Calculations on the gas-phase dissociative ionization e⁻ + SiCl2(SMe) → SiCl2⁺ + SMe + 2 e⁻ with r2SCAN-D4//ωB97X-D3(BJ) (remark: not checked against measurements) yield a thermochemical onset at 0 K of 11.47 eV. With r2SCAN+rVV10, we obtain for an MFM capacitor at 0 V (ferroelectric: tetragonal P4mm KNbO3 (001), both electrodes: Pt (001)) (17 cation planes thick, ending in KO, fcc Pt strained to fit the film, abrupt single-domain model, planes counted from the interface that the polarization points away from) (remark: not checked against measurements) a LDOS at EF (cation plane 13) of 6.7e-06 per eV per cation, a LDOS at EF (cation plane 14) of 0.0037 per eV per cation, a LDOS at EF (cation plane 15) of 0.00018 per eV per cation, a LDOS at EF (cation plane 16) of 0.045 per eV per cation and a LDOS at EF (cation plane 17) of 0.019 per eV per cation. With r2SCAN, we obtain for a freestanding NW (wire axis ∥ [110], D = 0.95 nm) of tantalum arsenide (TaAs) in I4_1md (20 atoms/cell, cell formula Ta10As10) a fractional coordination loss 1 − ⟨Z⟩/Z_bulk of the ideal cut (neighbors within 3.13 Å) of 23 % and a fraction of undercoordinated atoms in the ideal bulk-cut structure of 70 %. Calculations on Mo on Y's site in YAl3N4 in Cm (an ordered alloy) with DD-RSH-CAM yield a zero-phonon line for hole capture in charge state +1 of 2.25 eV, a Franck–Condon relaxation energy on hole trapping by the +1 charge state of 0.73 eV, an average phonon energy for hole capture in charge state +1 of 86 meV, a lower-bound estimate of the Huang–Rhys parameter S for hole trapping in charge state +1 of 8.5, a classical hole capture barrier from the configuration coordinate diagram (initial charge +1) of 0.78 eV and a vertical emission energy for radiative hole capture by the +1 state of 1.52 eV.